Calculated properties

* spinel Er2CdS4: r²SCAN+rVV10 formation energy -1.96 eV per atom
* CuHg2BS4 [I-4]: r2SCAN density 6.53 g/cm³, energy above competing phases 35 meV/atom, cohesive energy 3.15 eV/atom
* Ta5Si3N(10-11) slab [P63/mcm]: r2SCAN surface energy 2.30 J/m²
* CdBe4Te5 [I-4], start: r²SCAN: GW (G0W0 from r²SCAN) calculated band gap 3.36 eV
* SmBi2O4Br [P4/mmm]: r²SCAN+D4 shear modulus 42 GPa, Young's modulus 105 GPa
* Mg2MnGa3 [Cmcm]: r2SCAN magnetic moment 0.00 μB per atom
* MnTi2O6 [P42/mnm]: r²SCAN+U volume 10.1 Å³ per atom
* ScVB4(0001) slab [P6/mmm]: PBEsol surface energy 3.54 J/m²
* Na2HgSnS4 [I-4]: r2SCAN volume 27.0 Å³ per atom
* Pd2HfGa [P63/mmc]: r2SCAN magnetic moment 0.00 μB per atom
* HfTiP [Pnma]: r2SCAN bulk modulus 165 GPa
* Ti2InN(0001) slab [P63/mmc], slab: large: r2SCAN adsorption energy of F by r2SCAN -3.013 eV
* Gd3Ni6Si2 [Im-3m]: r2SCAN density 8.69 g/cm³, energy above competing phases -3 meV/atom, cohesive energy 5.07 eV/atom, states at Fermi level 0.32 per eV per atom
* MgGa2GeN4 [Pmn21]: a learned potential, on slabs that it relaxed and DFT didn't mean surface energy of the equilibrium shape, from slabs that a learned potential relaxed and DFT didn't 2.24 J/m², share of the equilibrium shape on its main form of face, from slabs that a learned potential relaxed and DFT didn't 35 %, flatness of the equilibrium shape, from slabs that a learned potential relaxed and DFT didn't 1.02, elongation of the equilibrium shape, from slabs that a learned potential relaxed and DFT didn't 1.4, sphericity of the equilibrium shape, from slabs that a learned potential relaxed and DFT didn't 0.919
* monoclinic dysprosium oxide, P_{i} center: r2SCAN (remark: with the framework broken) binding energy of one added P atom -4.11 eV
* double perovskite Ba2MgUO6: r²SCAN+rVV10 magnetic moment 0.00 μB per atom